Calculated properties

[r²SCAN] Ga2Pt2ScCa (P-3m1, trigonal): density of states within about 0.4 eV of the Fermi energy = 0.544 states/eV per atom
[PET-OMAD-S (machine-learned potential)] Ge5Si7 (Pm, monoclinic), Sb incorporated on the Ge sublattice (Sb_Ge) (site 1 of 5), substitution level 1/10: substitution energy E_sub = 0.84 eV
[HSEsol+SOC] SrBa2S3 (Immm, orthorhombic), (100) surface, film thickness 11.0 Å: computed direct band gap = 2.611 eV
[HSE06] FeCu4S4 (I-42m), neutral Fe vacancy, 36-atom cell, from the pure elements (remark: doubtful: it includes the strain energy of another functional's geometry): defect formation energy = 2.62 eV
[r²SCAN] Ga3VNb4 (I4/mcm, tetragonal), (100) surface, film thickness 10.1 Å: work function = 4.15 eV
[PBEsol+DMFT] Hf2ZrV2Se10 (C2/m): max. long-lived d moment (PM state) = 1.187 Bohr magnetons, largest instantaneous d-shell magnetic moment = 2.046 Bohr magnetons, quasiparticle mass enhancement 1/Z = 1.921
[PBEsol] Ru2Ag3Cu3 (C2/m): a = 4.675 Å, unit-cell parameter b = 2.691 Å, c-axis lattice parameter = 17.74 Å, crystal density = 10.70 g cm⁻³, mean nearest-neighbour distance = 2.648 Å, average bond length from Ru to its 12 closest atoms = 2.703 Å
[PBEsol] IrMgRbCl6 (P312, trigonal), (11-20) surface, film thickness 6.3 Å: ionisation energy = 6.17 eV
[HSE06] Ir3Ru (P63/mmc, hexagonal), (10-10) surface, film thickness 9.4 Å: computed band-gap energy = 0.00 eV
[PBEsol] Cu3Au-type Ir3V: density of states within about 0.4 eV of the Fermi energy = 0.655 states/eV per atom
[LDA] MoZrN (P4/nmm, tetragonal), (100) surface, film thickness 4.8 Å (remark: doubtful: it includes the strain energy of another functional's geometry): surface energy = 3.28 J/m²
[LDA] AuAgK2S2 (C2/m, monoclinic) (remark: doubtful: it includes the strain energy of another functional's geometry): ΔEf = -0.72 eV per atom
[rVV10] GeC (P2/m, monoclinic): mean interlayer d-spacing = 6.341 Å
[r²SCAN] Ga2AlB2As5 (Cm), (010) surface, 5.6 Å film: surface energy = 0.84 J/m²
[HSE06] MnFrSb (P4/nmm, tetragonal), neutral native Fr interstitial (Fr_i), 24-atom simulation cell (remark: doubtful: the moment doesn't fit the electron count, so bands are partly filled on this k-mesh): computed max. energy gap near EF = 1.034 eV, computed energy gap between occupied and unoccupied states = 0.000 eV, net spin magnetic moment per cell = 0.501 Bohr magnetons, maximum site-projected spin moment = 4.412 Bohr magnetons
[PBEsol] alpha-ThCl4, (100) surface, film thickness 12.9 Å: EA = 4.36 eV
[vdW-DF] CuLaCaTe3 (P21/m, monoclinic) (remark: doubtful: it includes the strain energy of another functional's geometry): ΔEf = -1.22 eV per atom
[HSE12s] Ir2CoZn (I-4m2), (100) surface, 7.4 Å film: magnetic moment = 0.72 μB per atom
[r²SCAN] SnPtCa (P-62m, hexagonal), (10-10) surface, film thickness 12.7 Å: work function = 3.03 eV
[optB88-vdW] Sn4IrPd3La2 (C222, orthorhombic), Zn incorporated on the Pd sublattice (Zn_Pd) (4-fold site), substitution level 1/9 (remark: doubtful: it includes the strain energy of another functional's geometry): substitution energy E_sub = 0.87 eV
[PBEsol+DMFT] Ga4Co8NbTa3 (Pm-3m, cubic): max. long-lived d moment (PM state) = 0.491 Bohr magnetons, largest instantaneous d-shell magnetic moment = 1.694 Bohr magnetons, quasiparticle mass enhancement 1/Z = 1.879
[PBEsol] Ni2RhW (P4/mmm, tetragonal): average volume per atom = 12.4 Å3/atom
[PBEsol+DMFT] IrCoPtAl (P4mm), (110) surface, 5.9 Å film: computed band-gap energy = 0.00 eV
[HISS] GeAsSe, Si incorporated on the As sublattice (Si_As) in a sheet, substitution level 1/12 (remark: doubtful: the step to a band edge, which was taken from another method's bands, may not hold here): computed max. energy gap near EF = 1.138 eV